C (space group Fd-3m), complex of O at a substitutional site and S at a substitutional site (O_C–S_C), charge +1, Cs symmetry, atom: the defect's O, with 2 C as neighbours
functional: RPBE at r2SCAN's lattice
highest single-atom vibrational wavenumber with all other atoms frozen: 911 cm^-1